We ran HLE16 on tetragonal Ba2 Hf2 O7 Sr1 (#139) and found that its mean electronic relative permittivity is 3.906, its long-wavelength refractive index (mean over directions) is 1.976 and its birefringence (extraordinary less ordinary index) is 0.016.